{"formula": "aqueous [SiF(OH)4]⁻", "case": "trigonal bipyramidal, singlet", "xc": "ωB97M-V/SMD//B3LYP-D4 with no outer waters", "intrinsic atomic orbital charge on Si [e]": 1.91, "intrinsic atomic orbital charge on the F ligand [e]": -0.68, "mean intrinsic atomic orbital charge per hydroxide ligand [e]": -0.56, "intrinsic atomic orbital charge on the most positive H [e]": 0.398}
{"formula": "[SiO(H2SiO4)(H3SiO4)(OH)]²⁻ in aqueous solution", "case": "tetrahedral, singlet, ligand bound by 2 O, protonated at O ×5; ligand, in any protonation state: silicate", "xc": "ωB97M-V/SMD//B3LYP-D4 with no outer waters", "intrinsic atomic orbital charge on Si [e]": 1.86, "intrinsic atomic orbital charge on the H2SiO4 ligand [e]": -1.35, "intrinsic atomic orbital charge on the H3SiO4 ligand [e]": -0.82, "intrinsic atomic orbital charge on the oxo ligand [e]": -1.18, "intrinsic atomic orbital charge on the hydroxide ligand [e]": -0.52, "intrinsic atomic orbital charge on the most positive H [e]": 0.418}
{"formula": "[SiO2(C2H3O2)(OH)]²⁻ in aqueous solution", "case": "tetrahedral, singlet, ligand bound by 1 carboxyl O; ligand, in any protonation state: acetate", "xc": "ωB97M-V/SMD//B3LYP-D4 with no outer waters", "intrinsic atomic orbital charge on Si [e]": 1.77, "intrinsic atomic orbital charge on the acetate ligand [e]": -0.67, "mean intrinsic atomic orbital charge per oxo ligand [e]": -1.27, "intrinsic atomic orbital charge on the hydroxide ligand [e]": -0.56, "intrinsic atomic orbital charge on the most positive H [e]": 0.398}